{"compound": "pristine (-111) facet of m-HfO2", "system": "Cl atom (bonded to 2 Hf of the surface) of the adsorbed product of the step MoO2Cl2 → MoO2Cl* + Cl*, coverage 0.76 per nm²", "method": "PBEsol ΔSCF on r2SCAN+rVV10 geometries", "remark": "its lab check passed, but had no case like this; the product may have lower forms", "Cl 2p3/2 binding energy (referenced to the vacuum level of the adsorbate-free surface, calibrated to one measured line) [eV]": 203.52}
{"compound": "single Zr atom on free-standing ML 1H-MoS2 with a pair of nearest-neighbour vacant S columns", "system": "at the transition state for passing through", "method": "r2SCAN+rVV10", "normal distance to the central plane of the 2D layer [angstrom]": 0.49, "net Bader charge of Zr [e]": 1.41, "Hirshfeld spin population of Zr, N↑ − N↓ [μ_B]": 0.15, "total spin magnetic moment [μ_B]": 2, "nearest-neighbour Zr–Mo distance [angstrom]": 2.26, "nearest-neighbour Zr–S distance [angstrom]": 2.56}
{"compound": "polar orthorhombic ZrO2", "system": "Cr_Zr", "method": "HSE06", "Cr–O nearest-neighbour bond length for charge -1 [angstrom]": 1.95, "Cr off-site displacement, q = -1 [angstrom]": 0.30, "Cr–O nearest-neighbour bond length for charge -2 [angstrom]": 2.05, "Cr off-site displacement, q = -2 [angstrom]": 0.20}
{"compound": "polar orthorhombic (Pca21) ZrO2 with N on 3.12% of the anion sites and F on 3.12% of the anion sites", "system": "stress-free, Zr32O60N2F2 cell", "method": "r2SCAN+rVV10", "average volume per cation [Å^3]": 34.06, "average anion off-centring along the polar direction, relative to the fluorite sites [angstrom]": 0.284}
{"compound": "organosilicate glass (SiCOH) with one methyl group to each Si (modelled as Si22C22O33H66)", "system": "reaction Si-O + HBr → Si-Br + H-O of one molecule with one Si-O bond, at one 1.64 Å bond picked for a low transition state, with the attacked Si bonded to O at 1.61, O at 1.64, O at 1.64 and C at 1.84 Å, and the leaving O to 2 Si at an angle of 127° to the bond", "method": "PBE0-D3(BJ) on r2SCAN+rVV10 geometries", "remark": "the same calculation in r2SCAN+rVV10 missed its lab check on reaction energies; the glass is a bond-switching model", "energy change on reaction, starting from the free gas and the gas-free glass (negative when favoured) [eV]": 0.15}
{"compound": "wurtzite GaN", "space_group": "P63mc", "system": "O on N's site next to a vacancy of Ga, charge 0, spin 1, about Cs symmetry, nucleus: Ga with 4 N at 1.92 to 1.95 Å, 1.92 Å from the atom with the most spin, mean of 2 alike, the lower in isotropic coupling's size of 2 such", "method": "HSE06", "remark": "the ground state is unsure; the isotropic part lacks core polarization", "principal value of A(⁶⁹Ga) closest to zero [MHz]": -49.8, "middle principal value of A(⁶⁹Ga) by magnitude [MHz]": -50.6, "⁶⁹Ga A-tensor eigenvalue of largest magnitude [MHz]": -51.3}
{"compound": "amorphous Ga-Zn-O with Ga:Zn = 1:1", "system": "Ga atom (bonded to 4 O; to 5 O without the defect; 3.51 Å from the defect) at an O vacancy holding one H (charge +1; as H on metal; the missing O was bonded to 1 Ga and 3 Zn; nearest metals Zn at 1.7 Å, Zn at 1.8 Å, Zn at 2.6 Å, Ga at 3.2 Å and Ga at 3.2 Å)", "method": "HSE06 on r2SCAN geometries", "remark": "such values missed their lab check; a learned potential made the glass; includes a lasting rearrangement of the glass", "C_Q (e²qQ/h) of ⁷¹Ga [MHz]": -22.7}
{"compound": "amorphous SiO2 surface model (OH coverage = 4.1 nm⁻²)", "system": "band of the Si-O stretch of OH bonded to Si (mixed with the motion of the slab's own bonds; the lower in wavenumber of 2 such; 2 modes per cell) at the reacting site before the step O-H* + O-HfCl3* → (O)2HfCl2* + HCl (earlier: HfCl4 binds at O-H and loses Cl as HCl), 1.5 nm² cell", "method": "PBEsol", "remark": "not checked against measurements; one small patch, and a learned potential made the glass", "infrared intensity per cell for polarization perpendicular to the surface [km/mol]": 50}
{"compound": "4H-SiC (P63mc) with As on 1.56% of the C sites (7.6×10²⁰ cm⁻³)", "system": "periodic array of neutral dopants, site beside 4 Si (hexagonal), at the undoped r2SCAN lattice, site symmetry 3m, no spin-orbit coupling", "method": "TASK on r2SCAN geometries", "remark": "the same calculation in HSE06 missed its lab check; another form is close in energy, and other methods may prefer it", "optical m* for n-type carriers [m_e]": 0.400, "bare plasma energy [eV]": 1.61}
{"compound": "hexagonal Au2 Ba1", "space_group": "P6/mmm", "system": "r2SCAN structure", "method": "r2SCAN + spin-orbit coupling + Boltzmann transport with a constant mean free path", "remark": "the same calculation in r2SCAN missed its lab check", "apparent carrier conc. n_Hall at 295 K (from magnitude of avg. RH) [×10²² cm⁻³]": 0.733, "μH/λ at 295 K (mean free path λ in nm) [cm² V⁻¹ s⁻¹]": 3.58}
{"compound": "a Si dangling bond (backed by three N) near the interface of Si3N4 on the polar faces of GaN", "system": "5.1 Å into the amorphous Si3N4 from interface 2, the N face, (000-1), of GaN against Si3N4, total charge 0, reaction: among the atoms of Si-H + NH3, a step that breaks Si-H, Si-H and N-H and forms Si-H, Si-H and H-N", "method": "r2SCAN + transition-state theory with a kT/h prefactor", "remark": "one path at one site in one model; a more direct path may be much lower; not checked against measurements", "log10(k_forward [s⁻¹]), ZPE included, at 125 °C": -9.5, "log10(k_forward [s⁻¹]), ZPE included, at 400 °C": -0.1, "log10 of the backward rate constant in s⁻¹, including ZPE correction, at 125 °C": -9.5, "log10 of the backward rate constant in s⁻¹, including ZPE correction, at 400 °C": -0.1}
{"compound": "O vacancy decorated with H and F near the interface of amorphous HfO2 on amorphous InGa3Zn2O8", "system": "0.2 Å into the amorphous HfO2 from interface 1", "method": "r2SCAN", "remark": "one site in one model; shallow levels aren't counted", "stable charge q between the valence and conduction band edges of a-InGa3Zn2O8 [e]": 2}
{"compound": "clean TiN(100) surface", "system": "reaction Ru(tmm)(CO)3 → Ru(tmm)(CO)2* + CO* (Ru(tmm)(CO)3 = tricarbonyl(trimethylenemethane)ruthenium) at a full inhibitor layer of benzenethiol (bound by PhSH → C6H5S* + ½ H2; 2.8 per nm²), less one molecule per cell,, 1.78 nm² cell", "method": "r2SCAN+rVV10", "remark": "a spectator ligand has slipped on or left its metal; an unconfirmed saddle", "q_Bader of the reacting Ti atom at the transition state [e]": 1.88, "q_Bader of the reacting Ru atom at the transition state [e]": 0.87, "q_Bader of the reacting C atom at the transition state [e]": 0.76}
{"compound": "the reaction Al(CH3)F2* → Al(CH3)F* + F* on Mo(111)", "method": "RPBE//rev-vdW-DF2", "remark": "this method puts whole depositions too far uphill", "reaction energy with each species adsorbed separately [eV]": 0.43}
{"compound": "transition state of the gas-phase reaction Ti(N(CH3)2)4 + cyclo[CH2SiH2CH2SiH2] → Ti(CH2SiH2CH2SiH2N(CH3)2)(N(CH3)2)3", "system": "singlet path; second reactant: a molecular model of a carbosilane ring of two Si; surface modeled: a low-k organosilicate", "method": "ωB97X-D3(BJ)", "remark": "another of the model's groups binds in the highest saddle, which may lie too low", "breaking titanium–nitrogen bond distance [angstrom]": 2.18, "order of the breaking titanium-nitrogen bond from Mayer analysis": 0.40, "breaking silicon–carbon bond distance [angstrom]": 2.13, "order of the breaking silicon-carbon bond from Mayer analysis": 0.62, "length of the developing titanium–carbon bond [angstrom]": 2.49, "Mayer bond order between the bond-forming Ti and C atoms": 0.39}
{"compound": "(01-12) surface of InF3", "system": "ligand transfer F* + BCl3 → Cl* + BFCl2, which hands Cl to a top In atom (originally bonded to 6 F; already with 1 Cl in place of as many F), 1.17 nm² cell", "method": "transition-state theory on HSE06-D3(BJ)//r2SCAN+rVV10", "remark": "r2SCAN+rVV10 missed its lab check on barriers", "base-10 logarithm of the forward rate per unoccupied site in s⁻¹, from the gas at 1 Torr, 350 °C": 1.1, "log10 of the rate constant (s⁻¹) from the adsorbed state at 150 °C": -0.5, "log10 of the rate constant (s⁻¹) from the adsorbed state at 250 °C": 2.0, "log10 of the rate constant (s⁻¹) from the adsorbed state at 350 °C": 3.7}
{"compound": "Ni2Al3", "space_group": "P-3m1", "system": "Ni vacancy", "method": "LAK + defect scattering theory", "remark": "not checked against measurements", "orientationally averaged specific residual resistivity (dilute limit) [μΩ cm per at.%]": 11.3}
{"compound": "amorphous In2O3", "system": "O atom (bonded to 3 In at 2.01 to 2.12 Å), defect-free, quenched sample 4", "method": "HSE06 on r2SCAN geometries", "remark": "such values missed their lab check; a learned potential made the glass", "NQCC C_Q for ¹⁷O [MHz]": 4.31}
{"compound": "substitutional N at the O site in a-InGaZnO with In:Ga:Zn = 1:1:2", "system": "mean over sites, Fermi level at the conduction band minimum, against ½N2 and ½O2", "method": "r2SCAN", "remark": "a learned potential made the glass; not checked against measurements, and a related check on crystals missed; a single hole may be bound too weakly", "defect formation energy, q = 0 [eV]": 4.52}
{"compound": "gas-phase dissociation RuCpMe(CO)⁻ → RuMe(CO) + Cp⁻", "method": "ωB97M-V//ωB97X-D3(BJ)", "remark": "not checked against measurements", "energy change on dissociation at 0 K [eV]": 3.30}
{"compound": "a polycrystalline C11b MoSi2 interconnect line with a 1 nm nonconducting liner", "system": "trench twice as deep as wide, 295 K, diffuse walls, grain length a third of the conductor's width", "method": "r2SCAN + a Boltzmann-Landauer line model", "remark": "not checked against measurements; some of the line model's inputs missed their lab checks; the grain boundaries' resistance may depend on the cell; the grain boundaries' resistance may not be converged", "R/L at 12 nm trench width [Ω/μm]": 42300}
{"compound": "a 4-layer stack of InSe in AbbA CaaC AbbA BccB stacking", "system": "sites lettered from the bottom, anions in capitals", "method": "optB86b-vdW", "remark": "not checked against measurements", "interlayer gap d between layers 1 and 2 from the bottom, measured between facing atomic planes [angstrom]": 3.013, "interlayer gap d between layers 2 and 3 from the bottom, measured between facing atomic planes [angstrom]": 3.008, "interlayer gap d between layers 3 and 4 from the bottom, measured between facing atomic planes [angstrom]": 3.012}
{"compound": "bromellite (BeO)", "system": "Cr_Be, charge -1, 5 unpaired electrons, no free-carrier scattering, 1e20 defects/cm³, averaged over directions", "method": "PBEsol (partly with r2SCAN force constants) + T-matrix and Boltzmann transport", "remark": "the same calculation in r2SCAN missed its lab check on dopants that give free carriers; the defect's scattering is probably a little low; leaves out scattering by the defect's spin or reorientation", "κ_lat at 300 K with the defect modeled as a pure force-constant perturbation [W/m·K]": 178}
{"compound": "diamond cubic Si", "space_group": "Fd-3m", "system": "interstitial N, net spin 1 μB at charge 0 and 0 μB at charge -1, in a metastable form at charge 0", "method": "r2SCAN", "remark": "such energies were too low in their lab check", "vertical emission energy for radiative capture of an electron by the defect in charge state 0 [eV]": 0.51, "vertical photoionization energy for electron emission from charge state -1 [eV]": 0.71, "vertical optical emission energy, defect to valence band, charge -1 before capture [eV]": 0.06, "vertical excitation energy from the VBM to the defect level, initial charge state 0 [eV]": 0.26}